Computed values

[ωB97X-D3(BJ)] gaseous Rh(PH2)Cl2: μ_tot = 2.68 D
[DD-PBE0 on HSE06 geometries] monoclinic zirconia, Ge–Hf defect pair (Ge_Zr–Hf_Zr), charge +1, spin 1/2, about C1 symmetry, nucleus: Hf with 7 O at 2.02 to 2.26 Å, part of the defect, 2.13 Å from the atom with the most spin: Voronoi spin population of the atom = -0.013 electrons
[DFT (r2SCAN)] monoclinic hafnium oxide (P2₁/c), Mg–Nb defect pair (Mg_Hf–Nb_Hf), ground-state configuration in each charge state (remark: the supercell may bias an open shell's anisotropy; not checked against measurements): lowest principal value of the elastic dipole tensor for q = -2, EF = E_VBM (positive = expansive) = -4.8 eV, intermediate principal double-force moment of the defect (elastic dipole, positive = expansive), charge -2, Fermi level at the top of the valence band = -0.5 eV, maximum eigenvalue of the elastic dipole tensor Pij for q = -2 and EF = E_VBM (positive = expansive) = 5.8 eV
[r2SCAN+rVV10] (0001)-oriented LaF₃ surface, ligand transfer F* + BCl3 → Cl* + BFCl2, which hands Cl to a top La atom (originally bonded to 9 F; already with 2 Cl in place of as many F), in-plane supercell area: 1.33 nm2 (remark: other bonds change too): r(Cl–La) for the newly formed bond, product = 3.08 Å